Simulation summary

Sn2GeSi (space group Pmm2), +1% biaxial strain in the (001) plane / GFN1-xTB (tight binding) / lowest zone-centre optic mode frequency (negative when imaginary) 12.26 cm⁻¹
AlIn3As4 (space group P-43m), on the lattice of AlGa3As4 / PET-OMat-S (machine-learned potential) / lowest zone-centre optic mode frequency (negative when imaginary) -41.66 cm⁻¹